{"formula": "cubic rhenium monosilicide", "sg": "P213", "case": "(001) surface plane, 7.1 Å film", "xc": "PET-OMAD-S (machine-learned potential)", "surface energy [J/m²]": 2.6}
{"formula": "orthorhombic HfZr3N4", "sg": "Pmmm", "xc": "DFT-PBE", "density of states within about 0.4 eV of the Fermi level [states/eV per atom]": 0.314}
{"formula": "monoclinic GeSiN2O", "sg": "P21", "case": "S substitutional on N (next to 2 Ge and 1 Si), 8.33% S", "xc": "DFT (LDA)", "net spin moment of the cell [μB]": 1, "largest spin moment on one atom [μB]": 0.291}
{"formula": "hexagonal MoSSe", "sg": "P-6m2", "case": "neutral antisite Mo on the Se sublattice, 24-atom cell", "xc": "PBEsol0", "remark": "doubtful: the step to a band edge, which was taken from another method's bands, may not hold here", "calculated gap between filled and empty levels [eV]": 0.000}